- LiSrCuCl3F3 (space group P1): DFT-LDA (remark: not the ground state) net magnetic moment 0.19 μB/atom
- CuZnSr2O4 (space group No. 38): HSE06 hybrid DFT net magnetic moment 0.12 μB/atom
- Co4Mn3Ge (space group No. 139), under biaxial strain of +1.6% in the (100) plane, other dimensions fixed: DFT (PBEsol) net magnetic moment 1.62 μB/atom
- MnMo3 (space group No. 65): r2SCAN meta-GGA net magnetic moment 0.66 μB/atom
- BaMn2Sn2 (space group I4/mmm), +0.75% shear strain between [100] and [001]: r2SCAN meta-GGA net magnetic moment 0.00 μB/atom
- Cu2SiO4 (space group No. 122), under biaxial strain of -0.8% in the (001) plane: LDA+U net magnetic moment 0.29 μB/atom
- Pt2FeMg (space group No. 123), under biaxial strain of +1% in the (001) plane: rVV10 net magnetic moment 0.88 μB/atom
- BaIrF6 (space group R-3m), +1.5% biaxial strain in the (11-20) plane: DFT (PBEsol) net magnetic moment 0.12 μB/atom